At the HISS level, self-trapped holes (a peroxide at charge +2) in amorphous In-Ga-Zn oxide (In:Ga:Zn = 4:1:1) (on atoms within a few Å of an O site at the top of the valence band, originally bonded to Zn at 2.01 Å, Zn at 2.02 Å, In at 2.13 Å, In at 2.27 Å) (remark: a learned potential made the glass; not checked against measurements, and a related check on crystals missed; a single hole may be bound too weakly; one site in one model) shows an effective U of the defect of -1.40 eV. According to HISS, interstitial H atom in the vicinity of the a-Al2O3/a-InGa3Zn2O8 interface (host a-InGa3Zn2O8, depth from interface 1: 4.0 Å, bonded neighbors: 1 O at q = +1, 1 Ga and 1 Zn at q = -1) (remark: one site in one model; includes a wider rearrangement of the stack; the same calculation in HSE06 missed its lab check) has an effective correlation energy U_eff at charge state 0 of -5.52 eV. At the HISS level, a near-interface V_As at the cation-terminated In0.5Ga0.5As(001)/Al2O3 interface (7.9 Å deep in In0.5Ga0.5As from its bottom cation-terminated (001) interface with Al2O3 (interface 2), site with 2 Ga and 2 In nearest neighbors) (remark: one site in one model; the same calculation in HSE06 missed its lab check) shows an effective correlation energy U_eff at charge state +2 of -0.55 eV, an effective correlation energy U_eff at charge state +1 of 1.42 eV and an effective correlation energy U_eff at charge state 0 of -0.09 eV. According to HISS, interstitial O in amorphous InGaZnO4 (cooled at 3 K/ps) (at a site where it rests at charge 0 as a peroxide ion, with O bonded to Zn at 1.97 Å, Ga at 2.11 Å, In at 2.29 Å, and O bonded to Zn at 2.08 Å, Zn at 2.14 Å) (remark: a learned potential made the glass; not checked against measurements, and a related check on crystals missed; a single hole may be bound too weakly; one site in one model; includes a lasting rearrangement of the glass) has an effective U of the defect of -0.38 eV. According to HSE06, a C vacancy near the interface of SiO2 on the polar faces of 4H-SiC (0.6 Å into the 4H-SiC from interface 2, the C face, (000-1), of 4H-SiC against SiO2, at a site bonded to 4 Si) (remark: one site in one model; this method missed its lab check) has an effective correlation energy U_eff at charge state -1 of 0.23 eV. According to r2SCAN, an O vacancy near the interface of amorphous ZrO2 on amorphous Al2O3 (1.7 Å into the amorphous ZrO2 from interface 2, at a site bonded to 1 Al + 2 Zr) (remark: one site in one model; a nearby site is lower; a lower state of another sort isn't counted; includes a wider rearrangement of the stack; the carrier is trapped on other atoms nearby; not converged with the cell's size; a lower structure may be missing; the same calculation in HSE06 missed its lab check) has an effective correlation energy U_eff at charge state +1 of 1.54 eV. According to HISS, interstitial H near the interface of SiO2 on Si(001) under 1.5% biaxial compression (8.3 Å into Si from interface 1, 2 Si bonds at q = +1, 1 Si bonds at q = -1) (remark: one site in one model; the same calculation in HSE06 missed its lab check) has an effective correlation energy U_eff at charge state 0 of -0.21 eV. According to HISS, amorphous indium zinc oxide (2:1 In:Zn) with one O replaced by N (parent site O, CN = 4: Zn (2.09 Å), In (2.15, 2.17, 2.21 Å)) (remark: a learned potential made the glass; not checked against measurements, and a related check on crystals missed; a single hole may be bound too weakly; one site in one model) has an effective U of the defect of -0.38 eV. At the HSE06 level, oxygen vacancy near the a-Al2O3/a-In3GaZn2O8 interface (mixed Ga/In/Zn coordination (1/2/1), 1.4 Å inside a-In3GaZn2O8 from interface 2) (remark: one site in one model; not converged with the cell's size; a lower structure may be missing; this method missed its lab check) shows an effective correlation energy U_eff at charge state +1 of -0.72 eV. At the HISS level, O interstitial in amorphous Ga-Zn-O (Ga:Zn = 2:1) (at a site where it rests at charge 0 as a peroxide ion, with O bonded to Ga at 1.89 Å, Zn at 2.10 Å, and O bonded to Ga at 1.95 Å, Zn at 2.16 Å, Zn at 2.22 Å) (remark: a learned potential made the glass; not checked against measurements, and a related check on crystals missed; a single hole may be bound too weakly; one site in one model; includes a lasting rearrangement of the glass) shows an effective U of the defect of -0.74 eV. At the HSE06 level, oxygen vacancy near the a-Al2O3/a-InGaZnO4 interface (3.9 Å from interface 2 in a-InGaZnO4, coordinated by 3 Ga and 1 Zn) (remark: one site in one model; not converged with the cell's size; an unsure charge correction; a lower structure may be missing; this method missed its lab check) shows an effective correlation energy U_eff at charge state +1 of -1.15 eV. According to HSE06, an interstitial O2 molecule in amorphous Ga2O3 (mean over sites beside voids) (remark: a learned potential made the glass; not checked against measurements, and a related check on crystals missed) has an effective U of the defect of -0.26 eV.